{"formula": "Co6ZnGaGe4", "sg": "P6/mmm", "xc": "DFT-LDA", "magnetic moment per atom [μB/atom]": 0.1}
{"formula": "CaMo2O4", "sg": "I41/amd", "xc": "DFT (PBEsol)", "magnetic moment per atom [μB/atom]": 0.0}
{"formula": "FeIr2", "sg": "P-3m1", "xc": "HISS", "magnetic moment per atom [μB/atom]": 1.6}
{"formula": "L12 Fe3Pt", "sg": "Pm-3m", "xc": "rev-vdW-DF2", "magnetic moment per atom [μB/atom]": 2.1, "expt.": "saturation moment per atom = 2.2 μB (Cu3Au (L1_2) type, ordered, extrapolated to 0 K, magnetization)"}
{"formula": "Sr2MnSnO6", "sg": "I4/m", "case": "-2.4% biaxial strain in the (001) plane", "xc": "HSE06 hybrid DFT", "magnetic moment per atom [μB/atom]": 0.3}
{"formula": "WCo2", "sg": "Fd-3m", "xc": "HSE06 hybrid DFT", "magnetic moment per atom [μB/atom]": 1.5}
{"formula": "LiFeZrSnO6", "sg": "R3", "xc": "r2SCAN meta-GGA", "remark": "not the ground state", "magnetic moment per atom [μB/atom]": 0.5}
{"formula": "Mg2LaScMn4Al2", "sg": "C222", "xc": "AM05", "magnetic moment per atom [μB/atom]": 0.4}
{"formula": "FeGe2", "sg": "I4/mcm", "case": "+2.4% biaxial strain in the (110) plane", "xc": "HSEsol", "magnetic moment per atom [μB/atom]": 0.7}
{"formula": "FeCo5Al3Si3", "sg": "Imm2", "xc": "AM05+SOC", "magnetic moment per atom [μB/atom]": 0.2}
{"formula": "CaRhP", "sg": "P63/mmc", "case": "constrained to the CaAuP lattice", "xc": "mTASK", "magnetic moment per atom [μB/atom]": 0.0}
{"formula": "Ag2FeVS4", "sg": "Amm2", "xc": "DFT (PBEsol)", "remark": "not the ground state", "magnetic moment per atom [μB/atom]": 0.1}
{"formula": "Eu2Co4AsP3", "sg": "Amm2", "xc": "HSE06 hybrid DFT", "magnetic moment per atom [μB/atom]": 1.8}
{"formula": "Fe3Al", "sg": "Fm-3m", "case": "+3.6% biaxial strain in the (111) plane", "xc": "r2SCAN meta-GGA", "magnetic moment per atom [μB/atom]": 1.9, "expt.": "unstrained Fe3Al (Fm-3m): saturation moment per atom = 1.3 μB"}
{"formula": "YLu3Co4C4", "sg": "I-42m", "xc": "BEEF-vdW", "magnetic moment per atom [μB/atom]": 0.2}
{"formula": "TaVPd10", "sg": "C2/m", "xc": "HSE06 hybrid DFT", "magnetic moment per atom [μB/atom]": 0.2}
{"formula": "CrAu2Pd", "sg": "P4/mmm", "xc": "PBEsol+SOC", "magnetic moment per atom [μB/atom]": 1.0}
{"formula": "Mg4Mn4Sn3Ge", "sg": "I4mm", "xc": "DFT-LDA", "magnetic moment per atom [μB/atom]": 1.1}
{"formula": "MnSeF", "sg": "P3m1", "case": "+1.5% shear, axes [11-20] and [1-100]", "xc": "rVV10", "magnetic moment per atom [μB/atom]": 1.3}
{"formula": "LaEuPo2", "sg": "P4/mmm", "case": "+2.25% shear strain between [001] and [100]", "xc": "DFT (PBEsol)", "magnetic moment per atom [μB/atom]": 1.8}
{"formula": "TiN", "sg": "P-6m2", "xc": "LDA (VWN)", "magnetic moment per atom [μB/atom]": 0.0}
{"formula": "CrAlS3", "sg": "Cmc21", "case": "constrained to the CrAlSe3 lattice", "xc": "rVV10", "magnetic moment per atom [μB/atom]": 0.6}
{"formula": "FrOsF6", "sg": "R-3m", "case": "-2% biaxial strain in the (10-10) plane", "xc": "r2SCAN+D3(BJ)-ATM", "magnetic moment per atom [μB/atom]": 0.4}
{"formula": "CuCrO2", "sg": "Cmcm", "case": "-3% [100] uniaxial strain", "xc": "DFT-LDA", "magnetic moment per atom [μB/atom]": 0.0}
{"formula": "TaVIr2O8", "sg": "Immm", "case": "(001)-plane biaxial strain: +1%, cell clamped out of plane", "xc": "r2SCAN+rVV10", "magnetic moment per atom [μB/atom]": 0.0}
{"formula": "VAu4", "sg": "C2/m", "xc": "vdW-DF-C09", "magnetic moment per atom [μB/atom]": 0.0, "expt.": "VAu4 (I4/m): saturation moment per atom = 0.2 μB (0 K, approximate value, ordered alloy)"}
{"formula": "Mn3VSe8", "sg": "P-3m1", "xc": "rVV10", "magnetic moment per atom [μB/atom]": 0.8}
{"formula": "B20 MnSi", "xc": "optB86b-vdW", "magnetic moment per atom [μB/atom]": 0.5, "expt.": "saturation moment per atom = 0.2 μB (B20, spontaneous moment per Mn; helimagnetic in zero field)"}
{"formula": "Sr2CrNbO6", "sg": "C2/m", "xc": "WC", "remark": "not the ground state", "magnetic moment per atom [μB/atom]": 0.3}
{"formula": "La2NiPdMn2Ge4", "sg": "C222", "xc": "DFT-LDA", "magnetic moment per atom [μB/atom]": 0.6}
{"formula": "VSn2S5Se", "sg": "P3m1", "xc": "DFT (PBEsol)", "magnetic moment per atom [μB/atom]": 0.1}
{"formula": "VInSbF6", "sg": "P3", "case": "(0001)-plane biaxial strain: +2%, cell clamped out of plane", "xc": "r2SCAN meta-GGA", "magnetic moment per atom [μB/atom]": 0.3}